Calculated properties

formula	symmetry	case	theory	result
stannite copper zinc germanium sulfide	I-42m, #121	same cell size and shape as Cu2ZnSnS4	PET-MAD-S 1.6 (machine-learned potential)	stiffness matrix element C44 45.62 GPa
tetragonal ZrSiS	P4/nmm	-	DFT (PBEsol)	stiffness matrix element C44 89.85 GPa; VRH Poisson's ratio 0.221; polycrystalline longitudinal sound velocity 7.306 km/s; transverse elastic wave velocity in the polycrystal 4.373 km/s; Θ<sub>D</sub> (elastic) 564.9 K